Calculated properties

Q: What does r²SCAN+rVV10 give for the reaction O-H* + acetone → O-(acetone·H)* on methyl-terminated amorphous SiO2 with residual OH (2.8 Si-CH3 and 1.4 OH per nm²), a model of SiOCH (1.45 nm² cell) (remark: not checked against measurements; one patch of a glass that a learned potential made; the slab may have a lower form)?
A: The reaction energy (from the separated reactants to the adsorbed products) is -0.48 eV.

Q: What does r2SCAN meta-GGA give for an O atom (bonded to 2 Ga and 1 Zn; 3.22 Å from the defect) at interstitial H (charge +1; as a hydroxyl; nearest metals In at 2.6 Å, In at 2.6 Å, Zn at 3.7 Å, Zn at 3.7 Å and Zn at 3.8 Å) in InGaZnO4 in a low-density amorphous state at 4.75 g/cm³ (remark: not checked against measurements; a learned potential made the glass; without the cell's charged background, about 0.2 eV higher per unit of positive charge; with the core hole its sign may differ)?
A: The initial-state O 1s binding-energy shift (relative to its element's mean in the defect-free film) is -0.26 eV and the initial-state O 1s binding-energy shift (relative to the same atom without the defect) is 0.01 eV.